Simulation summary

| Formula | Symmetry | Case | experiment | Functional | Remark | Result |
|---|---|---|---|---|---|---|
| Bi3AsTe6 | #160 | - | - | HSE06+D3 | - | theoretical energy gap 0.45 eV |
| ScHfSb | P4/nmm | - | - | r²SCAN | - | elongation of the crystal's equilibrium form 1; flatness of the Wulff polyhedron 1.503; dominant facet family's share of the equilibrium crystal shape (ECS) area 36 %; area-averaged γ of the equilibrium crystal shape (ECS) 1.14 J/m^2; 5 nm particle formation energy -0.538 eV atom⁻¹; ECS sphericity 0.89 |
| NaCu7P16 | #1 | - | - | r²SCAN | - | atomic volume 16.5 Å³/atom |
| TiW (111) | #227 | - | - | r²SCAN | - | vacuum work function 3.52 eV |
| FeV2S4 | #12 | - | - | r²SCAN | - | total magnetic moment per atom 0.00 Bohr magnetons per atom |
| spinel zinc aluminum sulfide | - | - | density = 3.306 g/cm³ (spinel, calculated from lattice parameter) | r2SCAN+rVV10 | - | mass density 3.30 g cm⁻³; decomposition energy (negative if stable) -40 meV per atom; atomisation energy per atom 4.28 eV atom⁻¹ |
| Y3Te2 | #62 | - | - | r²SCAN | - | atomic volume 28.7 Å³/atom |
| Ni5Ge3 | #15 | Be interstitial | - | r²SCAN | - | change in total magnetic moment of the cell on adding one Be atom 0.00 Bohr magnetons |
| TaTeS | #11 | - | - | r2SCAN+rVV10 | - | total magnetic moment per atom 0.00 Bohr magnetons per atom |
| B1 sodium bromide | - | - | - | r2SCAN+rVV10 | - | total magnetic moment per atom 0.00 Bohr magnetons per atom |
| Mn4N3 | #139 | - | - | r²SCAN | - | largest site-resolved magnetic moment 3.34 Bohr magnetons; magnetic polarization J 0.12 T; abs(P(E_F)) 47 %; energy gain of the FM state over the most stable alternative spin configuration -201 meV per magnetic atom |
| WSb2O6 (001) | #2 | - | - | r²SCAN | - | surface energy γ 0.38 J/m^2 |
| Cu4Zn5 (001) | #123 | - | - | r2SCAN+rVV10 | - | surface energy γ 0.95 J/m^2 |
| CeHf3O8 | #2 | - | - | r²SCAN | - | theoretical minimum direct band gap 2.39 eV |
| V5GeSi2 (111) | #140 | - | - | r²SCAN | - | surface energy γ 2.58 J/m^2 |
| FeV16Si7O56 | #2 | - | - | r²SCAN | the magnetic order is undecided | total magnetic moment per atom 0.05 Bohr magnetons per atom |